First-principles data

At the RPBE on r2SCAN geometries level, W_i in amorphous Ru50Ti50 (relaxed from the largest voids, mean over sites) (remark: the same calculation in r2SCAN missed its lab check; a learned potential made the glass; single hops understate the barrier to diffusion) shows a migration barrier of the lowest-energy single hop, relative to its starting site of 1.01 eV.
According to r²SCAN, Bi_i in amorphous TaC (relaxed from the largest voids, mean over sites) (remark: this method missed its lab check; a learned potential made the glass; the glass settled further at some sites; single hops understate the barrier to diffusion) has a migration barrier of the lowest-energy single hop, relative to its starting site of 2.82 eV and a solution energy at the saddle point of the lowest-barrier hop, relative to bulk Bi of 5.28 eV.
At the r²SCAN level, an extra Zn atom in amorphous Ni60Nb40 (relaxed from the largest voids, mean over sites) (remark: this method missed its lab check; a learned potential made the glass; single hops understate the barrier to diffusion) shows a migration barrier of the lowest-energy single hop, relative to its starting site of 1.23 eV.
According to RPBE on r2SCAN geometries, Ti_i in amorphous Cu50Zr50 (relaxed from the largest voids, mean over sites) (remark: the same calculation in r2SCAN missed its lab check; a learned potential made the glass; single hops understate the barrier to diffusion) has a migration barrier of the lowest-energy single hop, relative to its starting site of 0.64 eV.
According to PBEsol on r2SCAN geometries, Hf_i in amorphous Ta4N (relaxed from the largest voids, mean over sites) (remark: the same calculation in r2SCAN missed its lab check; a learned potential made the glass; single hops understate the barrier to diffusion) has a migration barrier of the lowest-energy single hop, relative to its starting site of 2.56 eV and a solution energy at the saddle point of the lowest-barrier hop, relative to bulk Hf of 2.54 eV.
According to PBEsol on r2SCAN geometries, vanadium interstitial in amorphous W64B20N16 (relaxed from the largest voids, mean over sites) (remark: the same calculation in r2SCAN missed its lab check; a learned potential made the glass; some hops don't start from their lowest state; single hops understate the barrier to diffusion) has a migration barrier of the lowest-energy single hop, relative to its starting site of 1.99 eV and a solution energy at the saddle point of the lowest-barrier hop, relative to bulk V of 1.34 eV.
According to PBEsol on r2SCAN geometries, Zr_i in amorphous Ru46W28N26 (relaxed from the largest voids, mean over sites) (remark: the same calculation in r2SCAN missed its lab check; a learned potential made the glass; other atoms move most in some hops; single hops understate the barrier to diffusion) has a migration barrier of the lowest-energy single hop, relative to its starting site of 1.65 eV and a solution energy at the saddle point of the lowest-barrier hop, relative to bulk Zr of -0.58 eV.
According to RPBE on r2SCAN geometries, In_i in amorphous WSi2 (relaxed from the largest voids, mean over sites) (remark: the same calculation in r2SCAN missed its lab check; a learned potential made the glass; single hops understate the barrier to diffusion) has a migration barrier of the lowest-energy single hop, relative to its starting site of 1.00 eV and a solution energy at the saddle point of the lowest-barrier hop, relative to bulk In of 2.37 eV.
At the PBEsol on r2SCAN geometries level, an extra In atom in amorphous TiB2 (relaxed from the largest voids, mean over sites) (remark: the same calculation in r2SCAN missed its lab check; a learned potential made the glass; some hops end in hardly any well; the glass settled further at some sites; single hops understate the barrier to diffusion) shows a migration barrier of the lowest-energy single hop, relative to its starting site of 3.19 eV.
At the PBEsol on r2SCAN geometries level, Ge_i in amorphous Ru70Ta30 (relaxed from the largest voids, mean over sites) (remark: the same calculation in r2SCAN missed its lab check; a learned potential made the glass; other atoms move most in some hops; single hops understate the barrier to diffusion) shows a migration barrier of the lowest-energy single hop, relative to its starting site of 1.37 eV.
According to r²SCAN, Sn_i in amorphous Ru72B28 (relaxed from the largest voids, mean over sites) (remark: this method missed its lab check; a learned potential made the glass; other atoms move most in some hops; single hops understate the barrier to diffusion) has a migration barrier of the lowest-energy single hop, relative to its starting site of 2.23 eV.
According to RPBE on r2SCAN geometries, an extra Zr atom in amorphous W50Si20N30 (relaxed from the largest voids, mean over sites) (remark: the same calculation in r2SCAN missed its lab check; a learned potential made the glass; single hops understate the barrier to diffusion) has a migration barrier of the lowest-energy single hop, relative to its starting site of 2.08 eV and a solution energy at the saddle point of the lowest-barrier hop, relative to bulk Zr of 1.09 eV.
According to r²SCAN, Y_i in amorphous Ti38B25N37 (relaxed from the largest voids, mean over sites) (remark: this method missed its lab check; a learned potential made the glass; other atoms move most in some hops; single hops understate the barrier to diffusion) has a migration barrier of the lowest-energy single hop, relative to its starting site of 2.91 eV and a solution energy at the saddle point of the lowest-barrier hop, relative to bulk Y of 1.78 eV.